- Al(acac)(CH₃)(a) → Al(acac)(a) + CH₃(a) at Ru(101̄1), acac: acetylacetonate: r2SCAN+rVV10//rev-vdW-DF2 (remark: the same calculation in rev-vdW-DF2 missed its lab check) forward activation barrier from the adsorbed reactant 0.89 eV
- reaction Rh(EtCp)(chd)* → Rh(cyclo[C(CHCH3)CHCHCHCH])(chd)* + H* on Rh(211) precovered with 11.2 H per nm², 1.78 nm² cell, chd: 1,3-cyclohexadiene: RPBE//rev-vdW-DF2 (remark: the reactant is unbound in this method, so this means little) forward activation barrier from the adsorbed reactant 0.64 eV
- reaction CoCp(CO)2* → Co(CO)2* + (Cp)* on Si-terminated CoSi2(111) precovered with 3.4 (Cp) per nm², 1.49 nm² cell: rev-vdW-DF2 (remark: this method missed its lab check on clean surfaces' barriers; the barrier may be far too high, as the path may not begin at the reactant's lowest pose; the layer rearranges into a higher form than its reference, and a lower one may exist; the search may have missed a lower arrangement of the layer; DFT didn't follow the whole path) forward activation barrier from the adsorbed reactant 1.96 eV, transition-state level on the energy profile, with the gas-phase reactant as zero 1.31 eV
- the reaction SiHOC(CH3)(CHC(CH3)(O))* → acac* + SiH* on Ir(100), acac: acetylacetonate: RPBE//rev-vdW-DF2 forward activation barrier from the adsorbed reactant 0.23 eV